Computed values

Within r2SCAN meta-GGA, MgPtAu in Cm is found to have an absorptive part of the interband relative permittivity at 0.5 eV of 22, an absorptive part of the interband relative permittivity at 0.75 eV of 21, an absorptive part of the interband relative permittivity at 1 eV of 26, an absorptive part of the interband relative permittivity at 1.25 eV of 26, an absorptive part of the interband relative permittivity at 1.5 eV of 23 and an absorptive part of the interband relative permittivity at 2 eV of 16. Rh5IrAl6 in Cmmm was studied in r2SCAN meta-GGA, where its elastic constant C44 equals 125 GPa, its elastic constant C55 equals 125 GPa and its elastic constant C66 equals 96.0 GPa. LaTe2 in Immm was studied in HSE06 hybrid DFT, where its calculated band gap equals 0.4 eV. Within r2SCAN meta-GGA, MgRhPd6 in P4/mmm is found to have an absorptive part of the interband relative permittivity at 3 eV of 11 and an absorptive part of the interband relative permittivity at 5 eV of 5.3. Within r2SCAN+rVV10, Sn3Sb in P4/mmm is found to have a heat of formation of 0.1 eV atom⁻¹. K2UPuN4 in P2/m was studied in r2SCAN meta-GGA, where its magnetic moment per atom equals 0.5 μ_B/atom. Within r2SCAN+rVV10, C15H16N2O6 in P2_1 is found to have an effective hole mass m_h along the reciprocal axis a* of 17 m0 and a hole eff. mass (b direction) of 19 m0. Within r2SCAN+rVV10, Ca3Ru in Cmcm is found to have an unscreened Drude plasma frequency ħω_p of 3.17 eV, a lowest bare plasma energy over all polarisations of 2.60 eV, a position of the lowest plasmon resonance of 9.55 eV, a quasi-static Q_LSPR (−ε_1/ε_2) at 633 nm of 0.43, a fraction of incident sunlight absorbed by an opaque specimen of 42 % and a luminous transmittance T_lum for a 10 nm thin film of 34 %.